rutile SnO2 (space group P42/mnm), F on O's site next to Zn on Sn's site, in its lowest form at each charge by HSE06 (remark: the supercell may bias an open shell's anisotropy; not checked against measurements) → rate of change of formation energy with (001) in-plane biaxial tensile strain at charge 0 -57 meV/%, strain coefficient of the formation energy for uniaxial stress along [100], tension positive, charge state q = 0 -12 meV/%
α-quartz SiO2(0001) with 9.7 F per nm², etch step (*O)SiF3 + CHF3(g) → *OCHF2 + SiF4(g) (CHF3 breaking the last Si-O back bond; once the site has reacted with 1 HF), 1.44 nm² cell by HSE06-D3(BJ)//r2SCAN+rVV10 (remark: one edge is a state of the slab's back) → calculated energy gap Eg of the thin slab with its surface states prior to the reaction 7.74 eV, slab HOMO energy vs. vacuum before the reaction step -10.19 eV, slab conduction band minimum (CBM) including surface states, relative to vacuum, before reaction -2.46 eV, calculated post-step slab gap (thin slab, incl. surface states, free of gaseous products) 7.71 eV, highest occupied energy level of the slab relative to vacuum after the reaction step and removal of any gaseous product -10.18 eV, vacuum-referenced energy of the slab's lowest unoccupied state after reaction and desorption of any volatile product -2.48 eV
CH3CH2OH* → CH3CH2O* + H* on Ru(0001) at a p-cymene precoverage of 0.6 nm⁻², 1.59 nm² cell, cymene: p-cymene by harmonic transition-state theory on rev-vdW-DF2 (remark: this method missed its lab check on clean surfaces' barriers; any barrier to entering the layer is left out) → log10 of the reactive sticking probability at 300 °C, assuming no blocking by the layer -0.4
gallium phosphide (GaP), Ga-site Ti (Ti_Ga), charge 0, spin 1/2, about D2 symmetry, nucleus: P with 4 Ga at 2.36 Å, 5.96 Å from the atom with the most spin, mean of 4 alike by DD-PBE0 on HSE06 geometries (remark: the isotropic part lacks core polarization) → isotropic hfcc a(³¹P) -1.84 MHz, dipolar ³¹P hyperfine coupling T (A∥ = A_iso + 2T) -0.50 MHz
zircon (ZrSiO4), F interstitial (F_i) by r2SCAN with HSE06 band edges (remark: a lower state may be missing; a further charge may be stable) → minimum stable charge state -1 e
a shorted capacitor of polar (Pca21) Hf0.5Zr0.5O2 (001) between W(110) electrodes, 8 cation planes thick, ordered alloy, bcc W strained to fit the film, abrupt single-domain model, polarization counted from cubic fluorite, with Al in place of all the outermost cations and 1/2 O removed for each outermost cation at its top interface, at the top electrode by TASK on r2SCAN+rVV10 geometries (remark: the same calculation in r2SCAN+rVV10 missed its lab check; includes any change in the interface's bonding) → electron barrier change ΔΦn upon polarization switching (away from the electrode minus toward it) 0.98 eV
TiN(001)/amorphous ZrO2/TiN(001) with an excess of 5.2 O atoms nm⁻², Ti atom (bonded to 5 N at 2.00 to 2.16 Å and 1 F at 2.10 Å; bonded to the added F; in the electrode's outer plane) at F on O's site (1.9 Å into the amorphous ZrO2 from the electrode's outer plane) in a stack by LAK ΔSCF on r2SCAN geometries (remark: atoms' shifts narrowly missed their lab check; one small model of the interface) → Ti 2p3/2 core-electron binding energy (CEBE) from the Fermi level, with one-line calibration to experiment 455.48 eV, Ti 2p binding energy shift with respect to the average peak position within the electrode without the defect 0.52 eV
[Ti(H2PO4)2(OH)3(H2O)]⁻ anion in water, octahedral, singlet, ligand bound by 2 phosphoryl O, protonated at phosphoryl O ×4; ligand, in any protonation state: phosphate by B3LYP-D4/C-PCM with no outer waters → d_min(Ti–Ophosphoryl) 2.033 Å, longest Ti–O bond to the ligand's phosphoryl groups 2.075 Å, shortest distance from Ti to a coordinated hydroxide oxygen 1.833 Å, maximum Ti–O bond length to a hydroxide ligand 1.915 Å, Ti–OH2 bond length 2.207 Å
aqueous cleavage of the Si-O bond of Si(OSi(OH)3)F2-OSi(OH)3 (a cluster model of SiO2) by water (helped by H3PO4), plus 3 explicit H2O, etchant conc. 1 M, proceeding associatively by ωB97M-V/C-PCM//B3LYP-D4 (remark: this method missed its lab check) → Gibbs free energy of the fourth transition state (Si-O bond cleavage) relative to the separated reactants at 25 °C 43.2 kJ mol⁻¹, ΔGPC relative to isolated reactants (T = 25 °C) 27.2 kJ mol⁻¹
shorted metal-ferroelectric-metal structure of Pca2_1 Hf0.5Zr0.5O2(001) with Ti-terminated TiN(111) as top and bottom electrodes, 8 cation planes thick, ordered alloy, rock-salt TiN strained to fit the film, abrupt single-domain model, polarization counted from cubic fluorite, with Mo in place of the metal of the electrode's first plane at its top interface by TASK on r2SCAN+rVV10 geometries (remark: not checked against measurements; such voltages were far off in lab checks, mostly with the wrong sign) → built-in bias from the top-minus-bottom electron barrier difference at zero electric displacement 1.11 V
bare tetragonal SrTiO3(001), TiO2-ended, ordered monolayer of the carboxylic acid C9H18O2 (R-COOH → RCOO* + H*, R = octyl, H* on a surface anion), molecular coverage 4.95 nm⁻², 3 per periodic cell by rev-vdW-DF2 (remark: this kind of calculation missed its lab check; such tilts were far too large) → average tail tilt angle from the surface normal 34 deg
lutetium-doped ZrO2 in the polar Pca2_1 phase, Lu on 6.25% of cation sites with compensating V_O on 1.56% of O sites, (111) thin film, in-plane biaxial strain +2%, one Zr30Lu2O63 quasirandom supercell, homogeneous ferroelectric switching along the Pbcm path in which O²⁻ penetrates the cation planes by r2SCAN+rVV10 (remark: not checked against measurements) → energy barrier to polarisation reversal, ΔEb 153.0 meV per formula unit, energy of the switched state relative to the initial state, with the dopant sites unchanged -3.2 meV per formula unit, half the switched polarization along c 70.2 μC/cm2, spontaneous polarization in the film thickness direction 39.9 μC/cm2